Simulation summary

formula  case  functional  remark  result
amorphous InGaZnO4 of low density (5.24 g/cm³)  O atom (neighbours Ga at 1.85 Å (which has 4 O), Ga at 1.90 Å (5 O), In at 2.09 Å (3 O); 3.79 Å from the defect) at an O vacancy holding one H (charge -1; as H on metal; the missing O was bonded to 2 In and 2 Zn; nearest metals In at 1.5 Å, In at 2.1 Å, Zn at 2.5 Å, Zn at 2.6 Å and Ga at 3.9 Å)  r2SCAN meta-GGA  such values missed their lab check; a learned potential made the glass; metals trap two of the electrons, and in HSE06 such forms are almost never as stable as charge +1  C_Q(¹⁷O) 4.00 MHz; asymmetry parameter of the nuclear quadrupole interaction 0.36
In-Ga-O in the amorphous phase (In:Ga at. ratio 1:1)  O atom (bonded to 3 In; to 3 In and 1 Ga without the defect; 2.32 Å from the defect) at an O vacancy holding one H (charge +1; as H on metal; the missing O was bonded to 2 In and 2 Ga; nearest metals In at 2.2 Å, Ga at 2.4 Å, Ga at 2.4 Å, In at 2.8 Å and Ga at 3.4 Å)  HSE06 on r2SCAN geometries  such values missed their lab check; a learned potential made the glass; the sign means little, as η is near 1  C_Q(¹⁷O) -4.97 MHz
In-Zn-O in the amorphous phase (In:Zn at. ratio 1:3)  O atom (of a hydroxyl; neighbours Zn at 1.96 Å (which has 4 O), Zn at 2.06 Å (4 O), In at 2.27 Å (6 O); H at 1.007 Å; 1.01 Å from the defect) at interstitial H (charge -1; as a hydroxyl; nearest metals In at 2.3 Å, Zn at 2.4 Å, Zn at 2.6 Å, In at 2.7 Å and Zn at 2.7 Å)  r2SCAN meta-GGA  such values missed their lab check; a learned potential made the glass; it may ionize in a larger cell; metals trap two of the electrons, and in HSE06 such forms are almost never as stable as charge +1  C_Q(¹⁷O) -3.64 MHz; asymmetry parameter of the nuclear quadrupole interaction 0.36
glassy Ga<sub>2</sub>O<sub>3</sub>  O atom (bonded to 3 Ga at 1.82 to 1.93 Å), defect-free, melt-quenched sample 4  r2SCAN with semicore states  such values missed their lab check; a learned potential made the glass  C_Q(¹⁷O) 3.91 MHz